With ωB97M-V//ωB97X-D3(BJ), we obtain for the gas-phase ion-pair formation e⁻ + MgH(NH2) → Mg(NH2)⁺ + H⁻ + e⁻ (remark: not checked against measurements) a thermochemical threshold energy at 0 K of 9.33 eV.
With HSE06-D3(BJ)//r2SCAN+rVV10, we obtain for the reaction C-H* + RuO4 → C-(RuO4·H)* at a full inhibitor layer of pivalic acid (bound by tBuCOOH + OH* → C5H9O2* + H2O; 0.7 per nm²) on methylated a-SiO2 (SiOCH model) with 2.8 Si-CH3 and 1.4 OH per nm² (slab cell with a surface area of 1.45 nm²) (remark: not checked against measurements; one patch of a glass that a learned potential made; the slab may have a lower form) a transition-state energy (relative to the separated reactants) of 0.77 eV, an activation barrier (from the adsorbed state) of 1.45 eV, a shift of the transition-state energy by the inhibitor (inhibited less uninhibited surface, each at its best site) of 0.18 eV and a reaction energy (from the separated reactants to the adsorbed products) of -1.68 eV.
Calculations on Ni-doped m-Hf0.5Zr0.5O2 (P21/c), 6.25 cat% Ni, with 3.12% compensating O vacancies (zero stress, one Hf15Zr15Ni2O62 special quasirandom structure (SQS)) with PBEsol (remark: not checked against measurements) yield an energy relative to the polar Pca21 phase of -54.0 meV per formula unit.
Calculations on the removal of one surface atom as HfCl4(g) on (-111) surface of monoclinic HfO2, bare at first, then loaded with 5.3 HCl per nm² (A = 1.31 nm² per surface cell) with r2SCAN+rVV10 (remark: not checked against measurements; a rebuilt layer, which a real surface needn't reach; an upper bound) yield a removal energy (at the easiest site found, with any ligands taken from the surface) of 5.84 eV.
With rev-vdW-DF2, we obtain for the NH3 + O → NH2 + OH reaction with all species adsorbed on Mo(321) a N-H distance in the transition state (breaking bond) of 1.37 Å, a H-O distance in the transition state (forming bond) of 1.25 Å, a magnitude of the transition state's imaginary frequency (rigid slab) of 1423 cm-1, a net Bader charge on the adsorbate in the transition state of -1.06 e and a zero-point correction to the forward barrier of -0.14 eV.
With PBEsol on r2SCAN+rVV10 geometries, we obtain for an O-site vacancy at the (010)-plane 180° domain wall in Pca2₁ orthorhombic Hf0.5Zr0.5O2 (wall: tetragonal pattern retained and polar layers in register, cation order: alternating planes along c, charge: +2, defect position: (0.25, 0.25, 0.25) in nonpolar parent cell, site: O (CN 4), wall area per defect: 53 Å², wall motion: O stays in its cation tetrahedron) (remark: not checked against measurements) a barrier for the same area of wall without the defect of 0.127 eV.
With CCSD(T)//ωB97X-D3(BJ), we obtain for the dissociative (e,2e) reaction of gas-phase GeH(CF3) leading to atomic H and rearranged Ge(CF3)⁺ (remark: not checked against measurements) a thermochemical threshold energy at 0 K of 10.23 eV.
With HSE06, we obtain for monoclinic (P21/c) Hf0.5Zr0.5O2 where Gd and Ce occupy 12.5% and 6.25% of the cation sites and compensating vacancies occupy 3.12% of the O sites (zero stress, one Hf13Zr13Gd4Ce2O62 special quasirandom structure (SQS)) (remark: not checked against measurements) a mean optical permittivity of 4.34.
Calculations on the reaction Ru(dmbd)(CO)3 → C9H9O3Ru* + H* (by C-H scission; Ru(dmbd)(CO)3 = tricarbonyl(2,3-dimethylbutadiene)ruthenium) on a-WO3 surface (4.1 OH nm⁻²) representing the native oxide of tungsten (slab cell with a surface area of 1.46 nm²) with rev-vdW-DF2//r2SCAN+rVV10 (remark: r2SCAN+rVV10 missed its lab check on barriers; one patch of a glass that a learned potential made) yield an activation barrier (from the adsorbed state) of 1.99 eV and a transition-state energy (relative to the separated reactants) of 1.29 eV.
Calculations on an isolated [100] wire in vacuum, 0.65 nm in diameter, of Ir (#225) (9 atoms in one repeat length) with PBEsol on rescaled r2SCAN geometries (remark: this method missed its lab check on elements' work functions) yield a work function of 4.80 eV.
Calculations on the surface reaction CH3CH2OH(ads) → CH3CH2O(ads) + H(ads) on Cp-covered Ru(0001) (1.9 Cp nm⁻²) (lateral cell area: 1.59 nm²) with harmonic transition-state theory on RPBE//rev-vdW-DF2 (remark: any barrier to entering the layer is left out) yield a log10 of the reaction probability per collision from the gas (300 °C, if the layer doesn't block it) of -10.2.
With optB88-vdW//rev-vdW-DF2, we obtain for N-adatom-covered TiSi(210) (Si-terminated, axes b < c < a) (lateral cell area: 0.97 nm²) (remark: not checked against measurements; the surface itself rearranges; the thin slab's top layer has slid) a mean formation energy per adsorbate (14.4 per nm², against N2(g)) of -1.06 eV.
Calculations on the isolated neutral Ag–Hf diatomic system (energies in the center-of-mass system, collision at zero impact parameter, lowest state found) with scalar-relativistic LDA (remark: not checked against measurements) yield a distance of closest approach (at 300 eV) of 0.950 Å, a distance of closest approach (at 1000 eV) of 0.721 Å and a distance of closest approach (at 3000 eV) of 0.532 Å.
Calculations on aqueous hydrolysis of the silicon–nitrogen bond by H2O in silicon nitride modeled as the Si(NH2)2F-NH2 cluster (alt. to lowest path found, associative mechanism, pure H₂O, 3 additional explicit H₂O) with r2SCAN-D4/SMD//B3LYP-D4 (remark: this method missed its lab check; ωB97M-V's Si-N barriers are far below those from measured etch rates) yield a Gibbs energy barrier at 25 °C (largest rise from the reactants or any minimum reached first) of 44.6 kJ/mol.
With r2SCAN, we obtain for an O atom (bonded to 2 In and 2 Zn; 2.88 Å from the defect) at an O vacancy (charge 0; the missing O was bonded to 1 In and 3 Zn; nearest metals Zn at 1.6 Å, Zn at 1.8 Å, In at 1.9 Å, Zn at 3.1 Å and Zn at 3.2 Å) in amorphous ternary oxide containing indium and zinc in a mole ratio of 1 to 3 (remark: not checked against measurements; a learned potential made the glass; it may ionize in a larger cell; with the core hole its sign may differ) an initial-state O 1s binding-energy shift (relative to its element's mean in the defect-free film) of -0.09 eV and an initial-state O 1s binding-energy shift (relative to the same atom without the defect) of -0.03 eV.
Calculations on the dipolar dissociation (DD) channel e⁻ + BOF → O⁻ + [BF]⁺ + e⁻ (gas phase) with PBE0-D3(BJ)//ωB97X-D3(BJ) (remark: not checked against measurements) yield a thermochemical threshold energy at 0 K of 16.93 eV.